Calculated properties

When Nb(Pb) in rock-salt lead selenide is calculated with HSE06 (remark: spin-orbit coupling matters here, and is left out; less sure for a partly filled d or f shell; a charge may not be stable; this method missed its lab check), the (2+/3+) defect level above the top of the valence band is 0.34 eV, the (2+/3+) defect level below the bottom of the conduction band is 0.38 eV, the (1+/2+) defect level above the top of the valence band is 0.52 eV and the (1+/2+) defect level below the bottom of the conduction band is 0.20 eV. We ran rev-vdW-DF2//r²SCAN+rVV10 on the reaction NH2* → NH* + H* (ligand's decomposition on a metal; following NH3 → NH2* + H) on clean tungsten (110) surface (A = 1.13 nm² per surface cell) (remark: not checked against measurements) and found that its energy of reaction is -0.91 eV and its reaction energy for forming the product at the most favourable site found is -0.95 eV. When a Ga dangling bond with three N back-bonds and added SH near the SiO2 interface on the polar faces of Al0.25Ga0.75N (0.6 Å from interface 1 on the Al0.25Ga0.75N side, metal-face Al0.25Ga0.75N(0001) in contact with SiO2) is calculated with HSE06 (remark: one site in one model; the passivant also bonds to other atoms; the passivant doesn't stay bonded at the defect; the defect moves or rebonds away from this site; its depth differs with its charge; this method missed its lab check), the 33S isotropic hyperfine interaction at the main spin-bearing atom, charge state +1 is 10.8 MHz. We ran r²SCAN on HSE06 geometries on Sn(La) in hexagonal lanthanum oxide in P-3m1 (charge -2, spin 1/2, about C1 symmetry, nucleus: O with 5 La at 2.39 to 2.88 Å, 3.38 Å from the atom with the most spin) (remark: this charge is never the stable one) and found that its oxygen-17 quadrupole coupling constant (QCC) is 1.35 MHz and its site spin magnetisation (Voronoi-cell integration) is 0.023 electrons. We ran PBEsol + Landauer transport on Mg solute at the fcc Rh Σ5 (001) twist boundary (on Rh sites, solute coverage 1.38 atoms/nm²) (remark: the same calculation in r2SCAN missed its lab check on pure metals' clean boundaries; may not be converged) and found that its solute-induced increase in specific grain boundary resistance is 0.055 fΩ m², its area-specific resistance is 0.476 fΩ m², its average probability of electron reflection is 53.0 % and its Landauer conductance per unit area is 1.113 ×10¹⁵ S/m². We ran HSE06-D3(BJ)//r²SCAN+rVV10 on the reaction Zn(C2H5)2(g) → ZnC2H5* + C2H5* (dissociative adsorption; ZnC2H5 goes to the Sb atom and C2H5 to the Ga atom) at two bonded surface atoms (bare Ga and bare Sb) on clean GaSb(110) (1.58 nm² cell) (remark: not checked against measurements) and found that its energy of adsorption before reaction, with negative values for bound states is -1.03 eV and its E_rxn (product vs. separated reactants) is -1.63 eV. We ran r²SCAN+rVV10 on the β-Si3N4(10-10) surface bearing 4.5 NH2 and 4.5 NH per nm², with adsorbed HBr (molecularly adsorbed at 0.76 per nm²) (remark: at best metastable, as a reacted form is lower in r2SCAN+rVV10) and found that its total Bader charge summed over the adsorbate atoms, net of nuclear charge is 0.00 e and its ΔE_vac on adsorption is -0.14 eV. When an O atom (bonded to 3 Ga; 3.81 Å from the defect) at interstitial H (charge -1; as a hydroxyl; nearest metals Ga at 2.5 Å, Zn at 2.6 Å, Zn at 2.7 Å, Zn at 2.8 Å and Ga at 2.8 Å) in amorphous Ga-Zn oxide (Ga:Zn = 1:2) is calculated with r2SCAN (remark: such values missed their lab check; a learned potential made the glass; metals trap two of the electrons, and in HSE06 such forms are almost never as stable as charge +1), the ¹⁷O quadrupolar coupling constant C_Q is 5.84 MHz and the electric field gradient asymmetry parameter is 0.56. We ran harmonic transition-state theory on RPBE//rev-vdW-DF2 on the reaction HCHO* → CH2* + O* on Mo(110) precovered with 10.7 F per nm² (1.12 nm² cell) (remark: the layer has a lower arrangement that the search missed; the layer rearranges into a higher form than its reference, and a lower one may exist; any barrier to entering the layer is left out) and found that its log10 of the probability of reaction per impinging gas molecule at 300 °C, provided the layer does not block it is 0.0. When Si-Si bond oxidation in an aqueous medium with ClO⁻ as the oxidant (silicon represented by a SiH2F-SiH3 cluster) (with 3 extra water molecules treated explicitly, 1 mol L⁻¹ etchant, oxidation via a multistep mechanism) is calculated with LC-ωPBE-D3(BJ)/SMD//B3LYP-D4 (remark: this method missed its lab check; the change with temperature is unreliable; rough, as its top isn't a saddle; only the oxidant's O transfer was searched, and its Cl transfer may be much faster), the log10(k_Eyring/s⁻¹) per bond at 80 °C with 1 mol/L etchant is 4.1. When gaseous WOCl4(C2H4) (name: tetrachloro(ethylene)oxotungsten) is calculated with binary-encounter-Bethe (BEB) theory on G0W0 levels//ωB97X-D3(BJ) (remark: not checked against measurements), the total EI cross section (12 eV) is 0.348 Å², the total EI cross section (15 eV) is 3.06 Å², the total EI cross section (20 eV) is 9.02 Å², the total EI cross section (30 eV) is 17.1 Å², the total EI cross section (50 eV) is 23.6 Å² and the total EI cross section (70 eV) is 24.9 Å². When the polar orthorhombic Pca21 phase of ZrO2 codoped with nitrogen on 3.12% and chlorine on 3.12% of the anion sites (no applied stress, Zr32O60N2Cl2 model cell, single-domain crystal, axis convention: 1 the longest axis, 3 parallel to P on the fluorite-referenced branch) is calculated with PBEsol (remark: not checked against measurements), the elastic constant C11 is 354 GPa, the elastic constant C22 is 352 GPa, the elastic constant C33 is 349 GPa, the elastic constant C23 is 121 GPa, the elastic constant C13 is 103 GPa and the elastic constant C12 is 140 GPa. When a near-interface V_As in a pseudomorphic Al0.25Ga0.75As/GaAs(001) heterostructure (3.5 Å into the GaAs from interface 1, site bonded to 4 Ga) is calculated with HSE06 (remark: one site in one model; the defect moves or rebonds away from this site; not converged with the cell's size; this method missed its lab check), the trap energy ET − EV for the -1/-3 transition, with respect to the GaAs valence band is 0.95 eV, the CTL (-1/-3) depth below the GaAs CBM is 0.30 eV, the trap energy ET − EV for the -1/-3 transition, with respect to the Al0.25Ga0.75As valence band is 1.09 eV and the CTL (-1/-3) depth below the Al0.25Ga0.75As CBM is 0.48 eV. When an ordered monolayer of the phosphonic acid C4H11O3P (R-PO(OH)2 → RPO3H* + ½ H2, R = butyl) on adsorbate-free Al(111) surface (4.84 molecules/nm², 1 per cell) is calculated with BEEF-vdW on rev-vdW-DF2 geometries (remark: not checked against measurements; a thicker slab binds a little more weakly), the grafting energy per molecule from the vapour onto the ungrafted surface (favourable when negative) is -2.28 eV. We ran rev-vdW-DF2 on SiH3Cl adsorbed on Si-terminated TaSi2(10-12) precovered with 15.7 F per nm² (in-plane cell area 1.53 nm²) (remark: the surface itself rearranges; the layer rearranges into a lower form than its reference; an adsorbed state may be short-lived; it may split as it lands; the layer has a lower arrangement that the search missed; the search may have missed a lower arrangement of the layer; may include a further rebuilding of the surface) and found that its q_Bader(ads) is 0.04 e, its ΔΦ_ads is -0.25 eV and its largest harmonic frequency of the adsorbed species is 2209 cm⁻¹. When gaseous Si2Br6 (name: hexabromodisilane) is calculated with binary-encounter-Bethe (BEB) theory on Hartree-Fock orbitals with an ωB97M-V threshold (remark: this method missed its lab check), the total electron-impact ionization cross section at the peak is 27.4 Å². We ran r²SCAN on HSE06 geometries on Ta(Ga) in cubic gallium arsenide (charge +1, spin 1/2, about D2d symmetry, nucleus: Ga with 4 As at 2.44 to 2.48 Å, 4.05 Å from the atom with the most spin, mean of 8 alike) and found that its site spin magnetisation (Voronoi-cell integration) is 0.017 electrons. When diffusion of the O interstitial or interstitialcy along the (11-21) twin boundary in WC-type TaN is calculated with r2SCAN (remark: not checked against measurements), the E_seg relative to the same defect in bulk TaN (negative = bound) is -1.24 eV. We ran HSE06 on r²SCAN geometries on an O atom (bonded to 4 Ga; 3.93 Å from the defect) at an O vacancy (charge +2; the missing O was bonded to 3 Ga; nearest metals Ga at 2.1 Å, Ga at 2.1 Å, Ga at 2.2 Å, Ga at 3.1 Å and Ga at 3.1 Å) in glassy Ga2O3 (remark: such values missed their lab check; a learned potential made the glass) and found that its ¹⁷O quadrupolar coupling constant C_Q is 2.11 MHz. When Cd(Ga)-F(i) in wurtzite gallium nitride (charge -1, C1 but nearly Cs symmetry, local vibrational mode: the 6th highest of 8, in a phonon gap) is calculated with r2SCAN (remark: its lab check passed, but had no case like this), the Δω_harm (¹⁴N → ¹⁵N at an N site 2.27 Å from the defect F) is -3.2 cm⁻¹. We ran r²SCAN-D4/SMD//B3LYP-D4 on the aqueous cleavage of the Si-O bond of Si(OH)2-O in the ring Si(OH)2O(SiH2O)4 (a cluster model of SiO2) by HF with HCl (associative route in 1 M pre-associated etchant with 3 extra explicit solvent waters) (remark: this method missed its lab check) and found that its maximum Gibbs energy rise from the reactants or any minimum to a later transition state at 25 °C is 54.7 kJ mol⁻¹ and its log10 of the reaction rate per bond in 1/s from the Eyring equation at 25 °C with the preassociated etchant complex at 1 M is 3.2. When a Ga atom (bonded to 5 O; 3.15 Å from the defect) at interstitial H (charge -1; as a hydroxyl; nearest metals Ga at 2.3 Å, Ga at 2.3 Å, Zn at 3.0 Å, Ga at 3.0 Å and Ga at 3.1 Å) in amorphous gallium zinc oxide with an atomic Ga:Zn ratio of 5:1 is calculated with HSE06 on r²SCAN geometries (remark: such values missed their lab check; a learned potential made the glass; the structure isn't a minimum in HSE06; metals trap two of the electrons), the ⁷¹Ga quadrupole coupling constant (C_Q) is -6.7 MHz. We ran HSE06 on C(O)-Va(O) in zircon (ZrSiO4) (most stable configuration on the diffusion path) (remark: not checked against measurements) and found that its lowest eigenvalue of the elastic dipole tensor in charge state -2, with the Fermi level at the VBM (positive for lattice expansion) is 6.9 eV, its middle of the three eigenvalues of the elastic dipole P, charge state q = -2, Fermi level pinned at the VBM, P > 0 for expansion is 8.1 eV and its highest elastic dipole principal value for the defect with charge -2, Fermi level at the top of the valence band (expansion positive) is 9.3 eV. When S on C's site next to Si on C's site in 4H-SiC in P63mc (4H polytype, charge +2, on the C site with 4 Si at 1.89 Å, atom: C with 4 Si at 1.84 to 1.90 Å, 3.1 Å from the defect) is calculated with HSE06 ΔSCF on r²SCAN geometries (remark: such values missed their lab check), the ΔEB(C 1s) relative to the same site in the perfect lattice is 0.95 eV and the C 1s binding energy minus its site-averaged value in the defect-free lattice is 0.93 eV.